- breakdown of CH2CH already adsorbed on ruthenium (10-15) into CH2* and CH*: rev-vdW-DF2 C-C distance in the transition state (breaking bond) 2.05 Å, magnitude of the transition state's imaginary frequency (rigid slab) 374 cm-1, net Bader charge on the adsorbate in the transition state -0.61 e, zero-point correction to the forward barrier 0.02 eV